First-principles data

1. InGaZnO₄ (amorphous, low density, 5.53 g/cm³), O atom (bonded to 3 In and 1 Zn; 2.91 Å from the defect) at an O vacancy holding one H (charge +1; as H on metal; the missing O was bonded to 2 In and 1 Zn; nearest metals In at 2.1 Å, In at 2.1 Å, Zn at 2.7 Å, Zn at 3.6 Å and Zn at 3.6 Å): HSE06 on r2SCAN geometries (remark: such values missed their lab check; a learned potential made the glass) ¹⁷O quadrupolar coupling constant C_Q -1.91 MHz
2. amorphous InGaZnO_x (In/Ga/Zn molar ratio 2/1/1), O atom (of a hydroxyl; neighbours In at 2.18 Å (which has 5 O), In at 2.28 Å (6 O), In at 2.38 Å (5 O); H at 0.977 Å; 0.98 Å from the defect) at interstitial H (charge +1; as a hydroxyl; nearest metals In at 2.6 Å, Ga at 2.6 Å, In at 2.7 Å, Ga at 2.8 Å and In at 2.8 Å): LAK on r2SCAN geometries (remark: such values missed their lab check; a learned potential made the glass) ¹⁷O quadrupolar coupling constant C_Q -6.12 MHz, electric-field-gradient (EFG) asymmetry η 0.43